We ran r2SCAN+rVV10 on the reaction O-SiH3* + N2O → O-SiH2(OH)* + N2 (oxidant's insertion; following O-H* + SiH3(NiPr2) → O-SiH3* + HNiPr2; the grafted Si is bonded to one O of the surface) on hydroxylated (101) surface of α-cristobalite SiO2, 4.9 OH nm⁻², all single silanols (in-plane supercell area 1.63 nm²) and found that its length of the new Si-O bond in the product is 1.67 Å and its length of the new H-O bond in the product is 0.96 Å.